{"compound": "a shorted capacitor of polar (Pca21) Hf0.5Zr0.5O2 (001) between O-ended RuO2(100) electrodes", "system": "8 cation planes thick, ordered alloy, rutile RuO2 strained to fit the film, abrupt single-domain model, polarization counted from cubic fluorite, with 1/2 O added for each outermost cation at its top interface, polarized toward the top interface, at the interface that the polarization points away from", "method": "r2SCAN+rVV10", "remark": "not checked against measurements", "interlayer spacing between the last cation layer of the film and the first electrode layer [Å]": 1.74, "buckling Δz of the first electrode plane [Å]": 0.37, "σ_Bader (electrode half next to the interface) [e/nm²]": -0.42, "mean O Bader charge (outermost O sites of the film) [e]": -1.00, "Δz_max of the film's O beyond its outermost cations [Å]": 1.59}
{"compound": "Au(001)/wz-Al0.67Sc0.33N(0001)/Au(001) heterostructure under short-circuit conditions", "system": "8 cation layers, minority cation in zigzag chains, fcc Au lattice-matched to the film, sharp interfaces, monodomain, interface at the head of P", "method": "r2SCAN+rVV10", "remark": "not checked against measurements", "interlayer spacing between the last cation layer of the film and the first electrode layer [Å]": 2.48, "buckling Δz of the first electrode plane [Å]": 0.25, "σ_Bader (electrode half next to the interface) [e/nm²]": -4.60, "mean N Bader charge (outermost N sites of the film) [e]": -2.21, "Δz_max of the film's N beyond its outermost cations [Å]": -0.47}